Calculated properties

AlAs, Te incorporated on the As sublattice complexed with an As-site vacancy (Te_As–V_As), lowest-energy configuration for each charge state by HSE06 (remark: the pair may not be bound; not checked against measurements) => ε(2+/0) − Ev 0.92 eV, ∂(ε(+2/0) − E_VBM)/∂P -53 meV/GPa, pressure dependence of the (+2/0) level depth below EC, d(EC − ET)/dP 32 meV/GPa
Q³ α-cristobalite SiO2(101) surface (4.9 SiOH nm⁻²), band of the bend of OH bonded to Si (mixed with the Si-O stretch of OH bonded to Si; motion of the slab's own bonds; one mode per cell) at the reacting site before the step O-H* + HfCp(NMe2)3 → O-Hf(NMe2)3* + CpH, cell area 1.6 nm² by PBEsol (remark: not checked against measurements) => infrared intensity I⊥ (per cell, field perpendicular to the surface plane) 11 km/mol
decomposition of adsorbed Rh(Me-amd)(CO)2 into Rh(CH3NC(CH3)NCH2)(CO)2* plus H* on rhodium ((111) facet) preloaded with 23.5 B per square nanometre, 1.57 nm² cell, Me-amd: N,N'-dimethylacetamidinate by harmonic transition-state theory on r²SCAN+rVV10//rev-vdW-DF2 (remark: the same calculation in rev-vdW-DF2 missed its lab check on clean surfaces' barriers; the layer has a lower arrangement that the search missed; the surface itself rearranges; the search may have missed a lower arrangement of the layer; the slab's lower magnetic state isn't used) => log10 of the reactive sticking coefficient at 300 °C 0.0
ordered Mg0.125Zn0.875Se (space group F-43m), Ir incorporated on the Mg sublattice (Ir_Mg), atomically ordered alloy by r2SCAN (remark: this charge state isn't settled) => minimum Ir–Se interatomic distance in charge state +1 2.41 Å, off-centre displacement of the Ir atom at charge +1 0.03 Å
SiH3CH3(ads) → CH3(ads) + SiH3(ads) on NiSi2(111) (Si termination, Ni precoverage 15.6 nm⁻²), surface cell area 1.15 nm² by RPBE//rev-vdW-DF2 (remark: it binds differently on the clean surface) => change in transition-state energy from the clean surface, with both energies relative to the gas -1.92 eV
cubic Y2O3, Hf incorporated on the Y sublattice complexed with the O self-interstitial (Hf_Y–O_i), charge -2, C1 symmetry, local vibrational mode: the 2nd highest of 3 by r2SCAN (remark: its lab check passed, but had no case like this; may lie within the host's longitudinal optical band) => ν_harm(¹⁸O) − ν_harm(¹⁶O) for isotopic substitution of the defect O -4.7 cm^-1, Δω_harm (¹⁶O → ¹⁸O, one O at 2.50 Å from the defect O) -7.8 cm^-1
4H-SiC, S incorporated on the C sublattice complexed with a F interstitial defect (S_C–F_i), 4H polytype, charge 0, spin 1/2, on the hexagonal site of C, about Cs symmetry, nucleus: C with 4 Si at 1.84 to 1.88 Å, 1.84 Å from the atom with the most spin by r²SCAN on HSE06 geometries (remark: probably depends on the cell's size; in a test radical the isotropic part was over 25% off the all-electron value) => ¹³C Fermi contact term a 51.9 MHz, b(¹³C) (where A∥ = a + 2b) 0.75 MHz
hydroxylated β-Ga2O3(010) with 5.8 terminal and 5.8 bridging OH/nm², reaction O-SnMe(NMe2)2* + H2O → O-SnMe(NMe2)(OH)* + HNMe2 (co-reactant's ligand exchange; following O-H* + SnMe(NMe2)3 → O-SnMe(NMe2)2* + HNMe2; the grafted Sn is bonded to one O and one OH of the surface), 1.37 nm² surface cell by HSE06-D3(BJ)//r²SCAN+rVV10 (remark: not checked against measurements; includes a rearrangement after desorption) => desorption energy E_des (gaseous product) -0.26 eV
gaseous RhO(acac)(cod), acac: acetylacetonate, cod: 1,5-cyclooctadiene by ωB97M-V//ωB97X-D3(BJ) (remark: the singlet is spin-contaminated, so the true gap may be twice this) => singlet–triplet energy difference (singlet minus triplet) 18.4 kJ/mol
HfO2 (space group Pca21), In on Hf's site, net spin 1 μB at charge -2 and 0 μB at charge -3 by HSE06 (remark: one charge is never the lowest (negative U); the same atoms are lower as another defect; from an extrapolated curve; such barriers missed their lab check, and real ones can be far lower) => nonradiative electron capture barrier in the Marcus approximation, charge state -2 before capture 0.07 eV, Marcus barrier for hole capture in charge state -3 2.50 eV
SiMe3Cl adsorbed on Si(100)-(2×1), with one Br on each dimer atom, adsorbed as the whole molecule, 0.85 per square nanometre by HSE06-D3//r²SCAN+rVV10 (remark: not checked against measurements) => electronic adsorption energy ΔE_ads, exothermic negative -0.41 eV
non-crystalline Ga-Zn oxide of metal composition Ga:Zn = 5:1, O atom (bonded to 2 Ga and 1 Zn; 3.21 Å from the defect) at an O vacancy (charge 0; the missing O was bonded to 3 Ga; nearest metals Ga at 1.3 Å, Ga at 1.4 Å, Ga at 3.0 Å, Ga at 3.2 Å and Ga at 3.5 Å) by r2SCAN (remark: such values missed their lab check; a learned potential made the glass; includes a lasting rearrangement of the glass; the sign means little, as η is near 1) => nuclear quadrupole coupling constant C_Q of ¹⁷O 5.50 MHz, ηQ 0.96
gas-phase reaction BBr(OCH3)2 + CH3OH → B(OCH3)3 + HBr by transition-state theory with Eckart tunneling on PW6B95-D3(BJ)//ωB97X-D3(BJ) (remark: the same calculation in ωB97M-V missed its lab check on rates; overstated, as the saddle lies below the reactants) => base-10 logarithm of the limiting high-pressure rate constant k∞ in cm³ molecule⁻¹ s⁻¹ at 100 °C -16.5, base-10 logarithm of the limiting high-pressure rate constant k∞ in cm³ molecule⁻¹ s⁻¹ at 200 °C -16.2, base-10 logarithm of the limiting high-pressure rate constant k∞ in cm³ molecule⁻¹ s⁻¹ at 300 °C -16.0, base-10 logarithm of the limiting high-pressure rate constant k∞ in cm³ molecule⁻¹ s⁻¹ at 400 °C -15.8
surface step CH2C(O)CHC(CH2)O* + O* → CH2C(O)CHC(CH)O* + OH* on the (100) face of iridium by harmonic transition-state theory on optB88-vdW//rev-vdW-DF2 (remark: the same calculation in rev-vdW-DF2 missed its lab check on barriers) => log₁₀(k1/s⁻¹), forward step, per site with θ = 1 for each adsorbed reactant, T = 200 °C 1.8, log₁₀(k1/s⁻¹), forward step, per site with θ = 1 for each adsorbed reactant, T = 300 °C 3.7, log₁₀(k1/s⁻¹), forward step, per site with θ = 1 for each adsorbed reactant, T = 400 °C 5.1, log10 kb (s⁻¹ per site, unit coverages) at 300 °C 3.4
ZrSi2 (space group Cmcm), C49 structure, axes c < a < b, in tension along [001], other stresses relaxed by r2SCAN => smallest Christoffel matrix eigenvalue ρv² over all directions at 5% tensile strain 68.0 GPa, smallest Christoffel matrix eigenvalue ρv² over all directions at 7.5% tensile strain 48.9 GPa
clean (0001)-oriented α-Al2O3 surface, Nb atom (bonded to 5 Cl, and to 3 O of the surface) of intact adsorbed NbCl5, coverage 0.73 × 10¹⁴ cm⁻² by PBEsol ΔSCF on r²SCAN+rVV10 geometries (remark: its lab check passed, but had no case like this; its calibration, in a metal, may not carry over; at best metastable, as a reacted form is lower; less sure, as electrons probably drifted into a level that the hole pulls down; less sure for a transition metal in a compound) => Nb 3d5/2 core-level binding energy (CLBE, from the surface's pre-adsorption vacuum level, aligned to one measured peak) 212.46 eV
GaN, Li incorporated on the Ga sublattice complexed with Sc incorporated on the Ga sublattice (Li_Ga–Sc_Ga), charge -2, Cs symmetry, local vibrational mode: the 5th highest of 9, mostly of atoms other than the defect's Li, in a phonon gap by r2SCAN => fractional contribution to the kinetic energy of the mode from one nitrogen atom located 2.03 Å from the defect lithium 0.42, fractional contribution to the kinetic energy of the mode from one nitrogen atom located 2.05 Å from the defect lithium 0.10, proportion of the vibrational mode's kinetic energy localised on the lithium of the defect 0.09, fraction of the mode's kinetic energy on an N atom 2.01 Å from the defect's Li (larger fraction of 2 such atoms) 0.07, fraction of the mode's kinetic energy on an N atom 2.01 Å from the defect's Li (smaller fraction of 2 such atoms) 0.06, squared amplitude of the normalized mass-weighted eigenvector on a Sc atom close to the defect 0.05
SiH2I2 on bare h-La2O3(0001), adsorbed as the whole molecule, 0.83 per square nanometre by HSE06-D3//r²SCAN+rVV10 (remark: not checked against measurements; at best metastable, as a reacted form is lower in r2SCAN+rVV10) => electronic adsorption energy ΔE_ads, exothermic negative -1.92 eV
wurtzite AlN (space group P63mc), P on Al's site, net spin 1 μB at charge -3 and 0 μB at charge -4 by HSE06 (remark: one charge is never the lowest (negative U); an unsure charge correction; such values missed their lab check) => Franck–Condon shift dFC in charge state -3, from the geometry of charge state -4 0.84 eV, Huang–Rhys factor for lattice relaxation after the charge-state change -4 → -3, evaluated in charge state -3 15, effective phonon energy ħΩ in charge state -3, along the -3/-4 configuration coordinate 49 meV, Franck–Condon shift dFC in charge state -4, from the geometry of charge state -3 0.90 eV, Huang–Rhys factor for lattice relaxation after the charge-state change -3 → -4, evaluated in charge state -4 16, effective phonon energy ħΩ in charge state -4, along the -3/-4 configuration coordinate 50 meV
gas-phase reaction of Rh(C2H4)(acac) with HBr to give RhH(C2H4)(acac)Br, acac: acetylacetonate by r²SCAN-D4//ωB97X-D3(BJ) (remark: the same calculation in ωB97M-V missed its lab check on transition metals' reaction enthalpies) => reaction enthalpy ΔHr (298 K) -163.9 kJ/mol
monoclinic ZrO2 (space group P2_1/c), N incorporated on the O sublattice complexed with Si incorporated on the Zr sublattice (N_O–Si_Zr), charge 0, spin 1/2, on the O site with 4 Zr at a mean 2.21 Å, about C1 symmetry, nucleus: O with 3 Zr at 2.07 to 2.17 Å, 2.41 Å from the atom with the most spin by DD-PBE0 on HSE06 geometries (remark: this charge is never the stable one) => isotropic part of the ¹⁷O hyperfine tensor -44.7 MHz, ¹⁷O anisotropic hfi parameter (A∥ − a)/2 -23.5 MHz, ¹⁷O quadrupole coupling constant -1.10 MHz, Voronoi spin population of the atom 0.140 electrons
the gas-phase protolysis Pt(CH3O)(CH3)2Cp + CH3OH → Pt(CH3O)2(CH3)Cp + CH4 by ωB97X-D3(BJ) => molar activation entropy from infinitely separated reactants along the singlet reaction path at 1 bar and 298 K -166.1 J/(mol K), zero-point energy correction to the activation enthalpy from separated reactants (singlet pathway) -8.8 kJ/mol
the gas-phase dissociation Co(CO)2(NO)(OH2) → Co(CO)2(NO) + H2O by CCSD(T)//ωB97X-D3(BJ) (remark: not checked against measurements; some of this molecule's thresholds have a large triples correction) => bond dissociation energy at 0 K 0.62 eV
gaseous Sn(allyl)Cl3⁺, doublet, cation of: (allyl)trichlorotin by ωB97X-D3(BJ) => shortest centre–ligand Sn–C bond distance 2.308 Å, longest Sn(center)–C(ligand) distance 3.633 Å, centre-to-ligand Sn–Cl distance 2.251 Å, minimum Cl-Sn-Cl angle 114 deg, maximum Cl–Sn–Cl valence angle 115 deg, smallest Cl-Sn-allyl angle 86 degrees